Simulation summary

When an unsupported GaN(110) film (NaCl structure, Fm-3m, 10 cation layers) ((2×2) surface cell of 50 Å², 3 H2O adsorbed per side) is calculated with r2SCAN+rVV10 (remark: not checked against measurements; the film's outer layers changed phase), the excess normal force per unit width per face along the 5.96 Å cell edge (positive in tension) is -7.09 N/m, the half the slab's total excess 2D stress perpendicular to the 5.96 Å lattice vector (tensile positive) is -2.93 N/m and the absolute off-diagonal in-plane component of the excess stress tensor per face, with one axis along the 5.96 Å cell edge is 0.02 N/m.